r2SCAN predicts that the (012) surface of AlNbO3 (aluminum niobium oxide) (Pca2_1) (remark: may be polar) has a surface energy of 1.7 J/m².
r2SCAN gives the (010) surface of LuCuZnAs2 (lutetium copper zinc arsenide) (Pnma) a surface energy of 0.7 J/m².
r2SCAN predicts that the (010) surface of Yb2HfO4 (ytterbium hafnium oxide) (Pbam) has a surface energy of 1.2 J/m².
r2SCAN+rVV10 gives the wurtzite CdS (21-30) surface (P6_3mc) a surface energy of 0.6 J/m².
r2SCAN gives the (10-14) surface of Zr2NbC3 (P63/mmc) a surface energy of 2.4 J/m².
r2SCAN predicts that the (100) surface of AgGaSi2P4 (I-4) has a surface energy of 1.0 J/m².
r2SCAN predicts that the CdCu2SiTeS3 (001) surface (Cm) has a surface energy of 0.3 J/m².
r2SCAN gives the (110) surface of Tl3VO4 (thallium vanadium oxide) (I-43m) (remark: perhaps lowered by a distortion) a surface energy of 0.5 J/m².
r2SCAN+rVV10 predicts that the intermetallic CsAu (110) surface (Fm-3m) has a surface energy of 0.2 J/m².
r2SCAN gives the (013) surface of ScHfB4 (Pmma) a surface energy of 3.1 J/m².
r2SCAN predicts that the (01-13) surface of TlCoTe2 (thallium cobalt telluride) (P-3m1) has a surface energy of 0.3 J/m².
PBEsol gives the Ti2B2C (11-28) surface (P6_3/mmc) a surface energy of 3.5 J/m².